Benchmark for Sc2CrIr5B2 (P4/mbm)

Lattice constant a
- calculated, DFT (r2SCAN): 9.387 Å
- expt.: 9.373 Å (Ti3Co5B2 type, 298 K)

Lattice constant c
- calculated, DFT (r2SCAN): 3.041 Å
- expt.: 3.064 Å (Ti3Co5B2 type, 298 K)